Within r2SCAN+rVV10, Ta$_{3}$SeBr$_{4}$Cl$_{3}$ [No. 156] is found to have a d$_{NN}$(Ta–Cl) of 2.42 Å, a d$_{NN}$(Ta–Se) of 2.51 Å and a d$_{NN}$(Ta–Br) of 2.66 Å. Within r2SCAN meta-GGA, nickel iridium germanide (NiIr$_{2}$Ge$_{4}$) [No. 12] is found to have a d$_{NN}$(Ni–Ge) of 2.38 Å and a d$_{NN}$(Ir–Ge) of 2.40 Å. Within r2SCAN+rVV10, the Sr-Ca-Bi compound SrCaBi [No. 129] is found to have a d$_{NN}$(Ca–Bi) of 3.37 Å and a d$_{NN}$(Sr–Bi) of 3.47 Å. Within r2SCAN meta-GGA, Ca6Ni2In [Immm] is found to have a minimum Ni–Ni interatomic distance of 2.28 Å, a d$_{NN}$(Ca–Ni) of 2.90 Å and a d$_{NN}$(Ca–In) of 3.20 Å. Mn$_{6}$O$_{7}$F$_{5}$ [No. 5] was studied in r2SCAN+U, where its d$_{NN}$(Mn–O) equals 1.83 Å and its d$_{NN}$(Mn–F) equals 1.88 Å. LaRu2SiP [I4mm] was studied in r2SCAN meta-GGA, where its d$_{NN}$(Ru–P) equals 2.34 Å, its d$_{NN}$(Ru–Si) equals 2.37 Å and its d$_{NN}$(La–Ru) equals 3.23 Å. lanthanum nickel boride (La$_{2}$NiB$_{10}$) [No. 55] was studied in r2SCAN meta-GGA, where its minimum B–B interatomic distance equals 1.70 Å, its d$_{NN}$(Ni–B) equals 2.13 Å and its d$_{NN}$(La–B) equals 2.92 Å. Within r2SCAN meta-GGA, the Hf-Rh-In compound HfRh$_{5}$In$_{4}$ [No. 123] is found to have a d$_{NN}$(Hf–Rh) of 2.76 Å and a d$_{NN}$(Rh–In) of 2.77 Å. vanadium gallium germanide (V$_{5}$Ga$_{2}$Ge) [No. 140] was studied in r2SCAN meta-GGA, where its minimum Ga–Ga interatomic distance equals 2.47 Å, its d$_{NN}$(V–Ga) equals 2.50 Å, its minimum V–V interatomic distance equals 2.53 Å and its d$_{NN}$(V–Ge) equals 2.60 Å. Within r2SCAN+U+rVV10, thallium cadmium manganese chloride (Tl$_{2}$CdMnCl$_{6}$) [No. 148] is found to have a d$_{NN}$(Mn–Cl) of 2.51 Å, a d$_{NN}$(Cd–Cl) of 2.60 Å and a d$_{NN}$(Tl–Cl) of 3.19 Å. Within r2SCAN+rVV10, PbHgPuBr6 [P312] is found to have a d$_{NN}$(Pu–Br) of 2.87 Å, a d$_{NN}$(Pb–Br) of 3.01 Å and a d$_{NN}$(Hg–Br) of 3.08 Å. Within r2SCAN meta-GGA, hafnium rhodium antimonide (Hf$_{6}$RhSb$_{2}$) [No. 189] is found to have a d$_{NN}$(Hf–Rh) of 2.64 Å and a d$_{NN}$(Hf–Sb) of 2.98 Å. Within r2SCAN+rVV10, C8H20I4N2O2Pb [C2/c] is found to have a d$_{NN}$(N–H) of 1.03 Å, a d$_{NN}$(H–C) of 1.09 Å, a d$_{NN}$(C–O) of 1.42 Å, a d$_{NN}$(H–I) of 2.64 Å and a d$_{NN}$(Pb–I) of 3.19 Å. Within r2SCAN+rVV10, NaBiZnCl6 [P-31c] is found to have a d$_{NN}$(Zn–Cl) of 2.47 Å, a d$_{NN}$(Bi–Cl) of 2.72 Å and a d$_{NN}$(Na–Cl) of 2.80 Å. Within r2SCAN meta-GGA, yttrium hexacyanocobaltate (YCo(CN)$_{6}$) [No. 194] is found to have a d$_{NN}$(C–N) of 1.16 Å, a d$_{NN}$(Co–C) of 1.87 Å and a d$_{NN}$(Y–N) of 2.35 Å. Sc2TiCo2 [C2/c] was studied in r2SCAN meta-GGA, where its minimum Co–Co interatomic distance equals 2.26 Å, its d$_{NN}$(Ti–Co) equals 2.37 Å and its d$_{NN}$(Sc–Co) equals 2.74 Å. Within r2SCAN meta-GGA, scandium platinum germanide (Sc$_{2}$Pt$_{2}$Ge$_{3}$) [No. 63] is found to have a minimum Ge–Ge interatomic distance of 2.39 Å, a d$_{NN}$(Pt–Ge) of 2.43 Å and a d$_{NN}$(Sc–Ge) of 2.87 Å. Within r2SCAN+rVV10, cerium yttrium telluride (CeYTe$_{3}$) [No. 63] is found to have a d$_{NN}$(Y–Te) of 2.98 Å and a d$_{NN}$(Ce–Te) of 3.16 Å. C$_{11}$H$_{10}$CrO$_{3}$ [No. 11] was studied in r2SCAN+rVV10, where its d$_{NN}$(H–C) equals 1.08 Å, its d$_{NN}$(C–O) equals 1.16 Å, its minimum C–C interatomic distance equals 1.41 Å and its d$_{NN}$(Cr–C) equals 1.81 Å. Within r2SCAN meta-GGA, the V-W-Ru compound V$_{2}$W$_{3}$Ru [No. 141] is found to have a minimum V–V interatomic distance of 2.65 Å, a d$_{NN}$(V–W) of 2.65 Å, a minimum W–W interatomic distance of 2.66 Å and a d$_{NN}$(W–Ru) of 2.68 Å. Within r2SCAN meta-GGA, barium yttrium palladium sulfide (BaYPdS$_{3}$) [No. 63] is found to have a d$_{NN}$(Pd–S) of 2.39 Å, a d$_{NN}$(Y–S) of 2.76 Å and a d$_{NN}$(Ba–S) of 3.14 Å. cesium barium thulium chloride (CsBaTmCl$_{6}$) [No. 163] was studied in r2SCAN+rVV10, where its d$_{NN}$(Tm–Cl) equals 2.60 Å, its d$_{NN}$(Ba–Cl) equals 3.06 Å and its d$_{NN}$(Cs–Cl) equals 3.41 Å. Within r2SCAN meta-GGA, TmBi2O4I [P4/mmm] is found to have a d$_{NN}$(Bi–O) of 2.23 Å, a d$_{NN}$(Tm–O) of 2.36 Å and a d$_{NN}$(Bi–I) of 3.64 Å. Within r2SCAN+rVV10, C$_{10}$H$_{24}$Br$_{3}$HgN [No. 2] is found to have a d$_{NN}$(H–C) of 1.09 Å, a d$_{NN}$(N–C) of 1.51 Å and a d$_{NN}$(Hg–Br) of 2.56 Å.